The band of the O-H stretch of hydrogen-bonded OH bonded to three Hf (one mode per cell) at the reacting site after the step O-H* + O-MoO2Cl* → (O)2MoO2* + HCl (earlier: MoO2Cl2 binds at O-H and loses Cl as HCl) on hydroxylated monoclinic HfO2(-111), with 2.3 terminal OH and 2.3 bridging OH per nm² (1.3 nm² cell) was studied in PBEsol (remark: other bonds also changed, which the equation doesn't show; the product may have lower forms), where its mean bond distance of the stretching bonds equals 0.991 angstrom.

A Ga atom (bonded to 4 O; 3.94 Å from the defect) at an O vacancy with one H 2.9 Å away (charge -1; as H on metal; the missing O was bonded to 2 In and 2 Ga; the metals nearest to the vacant site are Zn at 0.9 Å, In at 2.2 Å, In at 2.4 Å, Ga at 2.6 Å and Zn at 3.4 Å) in amorphous oxide with a metal composition of In:Ga:Zn = 2:3:1 was studied in r2SCAN (remark: such values missed their lab check; a learned potential made the glass; metals trap two of the electrons, and in HSE06 such forms are almost never as stable as charge +1; the sign means little, as η is near 1), where its gallium-71 quadrupolar coupling C_Q equals -11.9 MHz and its η (EFG) equals 0.90.

the reaction Ti(CH3)Cl3* → TiCl3* + CH3* on Si-terminated C54-TiSi2(111) precovered with 3.7 N(CH3)2 per nm² (simulation cell of 1.36 nm² in the surface plane) was studied in harmonic transition-state theory on RPBE//rev-vdW-DF2 (remark: the barrier may be far too high, as the path may not begin at the reactant's lowest pose; may be too fast, as any rise to the separated fragments isn't counted), where its log10(k1/s⁻¹), forward step, T = 200 °C equals 0.7, its log10(k1/s⁻¹), forward step, T = 300 °C equals 2.7 and its log10(k1/s⁻¹), forward step, T = 400 °C equals 4.0.

Within PBEsol, randomly distributed substitutional Cu on Ru sites in Ru (ruthenium metal) in No. 194 (defect-to-lattice-site ratio 3.1:100) is found to have a typical spacing from one copper atom to the closest other copper atom of 3.70 angstrom, a typical shortest Cu–Ru distance for each Cu atom of 2.62 angstrom and a typical spacing from one ruthenium atom to the closest other ruthenium atom of 2.61 angstrom.

Within harmonic transition-state theory on RPBE//rev-vdW-DF2, the reaction Ti(CH3NCH2)(N(CH3)2)Cl2* → Ti(N(CH3)2)Cl2* + CH3NCH2* on Si/Ti-terminated Ti5Si3(0001) (remark: the program warned about an electronic state) is found to have a log10(k1/s⁻¹), forward step, T = 200 °C of 12.1, a log10(k1/s⁻¹), forward step, T = 300 °C of 12.2, a log10(k1/s⁻¹), forward step, T = 400 °C of 12.3 and a log10 of the reverse rate coefficient in s⁻¹ per surface site at 300 °C, for unit coverages of the reacting species of 3.1.

Ga-site W in luzonite-type Ga0.75Al0.25As (chemically ordered alloy) was studied in HSE06 (remark: spin-orbit coupling matters here, and is left out; less sure for a partly filled d or f shell), where its donor level (+/0) above Ev equals 0.98 eV and its donor level (+/0) below Ec equals 0.69 eV.

Within optB86b-vdW, a bilayer of GaSe-type Ga2SSe (S-Ga-Ga-Se from the bottom) on GaS sliding from AbbA BaaB to AbbA CbbC stacking (stacking listed bottom to top, anions in uppercase, layers strained to a common in-plane lattice constant) (remark: not checked against measurements) is found to have an in-plane lattice parameter a of 3.636 angstrom, a change in the potential step ΔV = V(vacuum above) − V(vacuum below) of -2.1 mV and a switchable 2D polarization (half the absolute change in out-of-plane dipole moment per unit area) of 0.009 pC/m.

Within HSE06 ΔSCF on r2SCAN+rVV10 geometries, a C atom (bonded to 3 H and C; one of 2 alike) of intact adsorbed acetylacetone (enol) on bare Si0.5Ge0.5(100) in the p(2×2) buckled-dimer reconstruction (surface coverage 0.82 nm⁻²) (remark: one random arrangement of the alloy) is found to have a C 1s binding energy (referenced to the vacuum level of the adsorbate-free surface, calibrated to one measured line) of 289.59 eV.

Within r2SCAN, an O atom (bonded to 1 In, 1 Ga and 1 Zn; 2.54 Å from the defect) at an O vacancy with one H 2.2 Å away (charge -1; as H on metal; the missing O was bonded to 1 In, 1 Ga and 2 Zn; the metals nearest to the vacant site are Ga at 1.7 Å, Zn at 1.8 Å, Zn at 2.3 Å, In at 2.4 Å and Zn at 2.9 Å) in amorphous InGaZnO4 cooled from the melt at 3 K/ps (remark: not checked against measurements; a learned potential made the glass; metals trap two of the electrons, and in HSE06 such forms are almost never as stable as charge +1; without the cell's charged background, about 0.2 eV higher per unit of positive charge; with the core hole its sign may differ) is found to have an O 1s binding energy shift without final-state effects, relative to the O average in the defect-free film of -0.44 eV and an initial-state O 1s core-level binding energy shift relative to the same atom in the defect-free structure of -0.18 eV.

Within rev-vdW-DF2, solid Bi(C15H39N4Si3) (C15H39N4Si3 has SMILES C[Si](C)(C)[N-]CCN(CC[N-][Si](C)(C)C)CC[N-][Si](C)(C)C) (molecular crystal in the R-3 structure, primitive cell of 2 formula units) (remark: this method missed its lab check on differences between like compounds; probably too high, as the crystal has no thermal expansion or disorder) is found to have a molar entropy of sublimation at T = 298 K and p = 1 bar of 268 J/(mol K).

Within HSE06-D3(BJ)//r2SCAN+rVV10, the reaction O-H* + WF6 → O-WF5* + HF (first ligand exchange) on β-Si3N4(0001) functionalized with 6.0 OH and 6.0 NH per square nanometer (periodic cell with a 1.50 nm² cross section) (remark: r2SCAN+rVV10 missed its lab check on barriers; a lower path may exist; other bonds change too) is found to have a reaction barrier with respect to the adsorbed initial state of 1.16 eV and an overall kinetic barrier (largest E_later − E_earlier over all pairs of states, counting desorption) of 1.16 eV.

Hf-site Sc complexed with Zr-site Y in ordered Hf0.5Zr0.5O2 in No. 7 (polar orthorhombic phase, Hf and Zr in alternate (001) planes, charge -1, spin 1/2, about C1 symmetry, nucleus: Zr with 7 O at 1.99 to 2.27 Å, 3.13 Å from the atom with the most spin) was studied in r2SCAN on HSE06 geometries (remark: this charge is never the stable one; the isotropic part is numerically unsure by about 3 MHz; the isotropic part lacks core polarization; in a test radical the isotropic part was over 25% off the all-electron value), where its a_iso(⁹¹Zr) equals 2.06 MHz.